compound, symmetry, case, method, remark, result, lab value
BiSbSeTe2, -, "magnesium on the bismuth site (MgBi) in a sheet, 1/4 substitution", PBE, -, lattice constant a 4.239 Å; lattice constant b 7.399 Å; height between the outermost atoms 7.217 Å; mean distance from the doped site to its 6 nearest neighbours 2.908 Å; change in area per atom -1.423 %, -
Y2TaNbO8, P1, -, PBE, -, formation energy -3.12 eV/atom, -
VNa3O4, No. 121, "molybdenum on the vanadium site (Mo_V), 1-in-4 doping, with +2.4% equibiaxial strain parallel to (001)", PBE, -, net spin moment of the cell 1 μB; largest spin moment on one atom 0.752 μB, -
Zn3SO2, Cmc21, "(110) surface, 5.2 Å film", PBE, -, mean distance to the nearest neighbour 1.993 Å; distance between the film's outermost nuclei 4.420 Å; shortest distance between two atoms 1.907 Å, -
WMoSi4, C2/m, "(100) surface, 8.1 Å film", r2SCAN, -, density of states within about 0.2 eV of the Fermi level 0.512 states/eV per atom, -
In2AlSb3, I-4m2, "(100) surface, 9.1 Å film", PBEsol, -, ionization energy 4.65 eV, -
SnRbCsCl6, No. 216, "neutral antisite cesium on the rubidium sublattice (CsRb), 36-atom cell, μi = μi(pure element)", PBEsol, -, formation energy -0.21 eV, -
Al3AsN2, No. 36, -, MACE-MPA-0 (machine-learned potential), -, bulk modulus 145 GPa, -
MoNbCN, No. 160, "antimony on the molybdenum site (SbMo), 1/7 substitution", PBE, doubtful, substitution energy 3.63 eV, -
In2O3, -, "thin film exposing the (0001) face, ~10 Å thick, outermost In replaced by Ga", PBE, -, ionization energy 6.98 eV, -
PbHgLa2Si2, No. 44, "(010)-oriented surface, film 6.8 angstroms in thickness", LDA, -, calculated band gap 0.00 eV, -
ZrHfCo4Si3Ge, No. 38, -, PBEsol, -, formation energy -0.77 eV/atom, -
NiLaSi, No. 109, -, PBEsol, -, density of states within about 0.2 eV of the Fermi level 0.744 states/eV per atom, -
wurtzite InP, No. 186, "(11-20)-oriented surface, film 4.2 angstroms in thickness", PBE+D4, -, ionization energy 5.59 eV, InP (F-43m): ionisation energy 5.7 eV (photoemission threshold)
orthorhombic PtSi, No. 62, "(010)-oriented surface, film 7.3 angstroms in thickness", PBEsol, -, work function 4.89 eV, PtSi (Pnma): work function 5.4 eV (approximate mid-value of reported values)
MgCu4Sn, F-43m, "neutral Sn vacancy, 24-atom cell, from the pure elements", r2SCAN, -, formation energy 2.05 eV, -
Si3C, P-4m2, "B substituting for C, 1 in 8", PBE, doubtful, density of states within about 0.4 eV of the Fermi level 0.171 states/eV per atom, -
GaInNAs, No. 156, "(11-20)-oriented surface, film 5.7 angstroms in thickness", PBE, -, electron affinity 4.69 eV, -
PbGe2Si9C12, No. 156, -, GFN1-xTB (tight binding), -, volume 11.8 Å³/atom, -
Ge2Sb4S3Te5, Pm, "sheet, 1 layer", PW91, doubtful, electron affinity 5.17 eV, -
Sn2HfS5Se, -, "phosphorus on the sulfur site (PS) (site 3 of 5) in a sheet, doped with 10% phosphorus", PBEsol, -, height between the outermost atoms 3.295 Å; mean distance from the doped site to its 3 nearest neighbours 2.582 Å; change in area per atom -0.487 %, -
HgCdCs2Cl6, No. 225, -, PET-OMat-S (machine-learned potential), doubtful: the cell and its end members may not have kept one structure, energy of mixing from CsCdCl3 and CsHgCl3 in the Pm-3m structure 4.635 meV/atom, -
W2S3Se, No. 8, "nanosheet, 1L", PBE+D3(BJ), -, electron affinity 3.61 eV, -
α-SnO, No. 129, "nanosheet, 5 ML", PBE+D3(BJ), -, ionization energy 4.16 eV, "SnO (P4/nmm): ionisation energy 4.65 eV (film, p-type, measured in air, photoelectron spectroscopy in air)"
In5P3Sb2, No. 160, "(11-20)-oriented surface, film 8.7 angstroms in thickness", PBE+D3(BJ), -, ionization energy 4.89 eV, -
Zn7MgO8, No. 156, "phosphorus on the oxygen site (PO) (site 7 of 8), 1/24 substitution", PBE, doubtful: it includes the strain energy of another functional's geometry, substitution energy 4.54 eV, -
MoWS2Te2, No. 187, "phosphorus on the sulfur site (PS), 1/8 substitution", PBE, doubtful, net spin moment of the cell 0.000 μB; largest spin moment on one atom 0.000 μB, -
KC, No. 71, "(100)-oriented surface, film 11.7 angstroms in thickness", PBE+D3, doubtful: it includes the strain energy of another functional's geometry, surface energy 0.40 J/m2, -
hexagonal close-packed Rh, -, "(10-11)-oriented surface, film 8.2 angstroms in thickness", PBE, -, density of states within about 0.2 eV of the Fermi level 1.748 states/eV per atom, -
Ni2B, No. 140, "oxygen on the boron site (OB), 1/8 substitution", PBEsol, -, density of states within about 0.4 eV of the Fermi level 0.656 states/eV per atom, -
rhombohedral GeTe, -, "(11-20)-oriented surface, film 16.9 angstroms in thickness", HSE06@PBE, -, ionization energy 4.95 eV, -
Si2CGe, No. 156, -, PBE+D3(BJ), -, density of states within about 0.4 eV of the Fermi level 0.168 states/eV per atom, -